intermetallic CaY<sub>3</sub>Pd<sub>4</sub> [P4/mmm] by DFT-r2SCAN → formation energy -0.84 eV/atom
magnesium chromium nitride MgCrN<sub>2</sub> [Pna2<sub>1</sub>] by DFT-r2SCAN → mean Bader basin volume (Mg) 5.2 Å³, mean Bader basin volume (Cr) 8.6 Å³, mean Bader basin volume (N) 16.4 Å³
Mn2RuZnN [P4/mmm] by DFT-r2SCAN → mean interband ε2 from 800 to 2500 nm 23
strontium nickel osmium oxide Sr<sub>3</sub>NiOs<sub>2</sub>O<sub>9</sub> [P-3m1] by r2SCAN+U → mean Bader basin volume (Sr) 15.9 Å³, mean Bader basin volume (Ni) 8.1 Å³, mean Bader basin volume (Os) 10.3 Å³, mean Bader basin volume (O) 12.0 Å³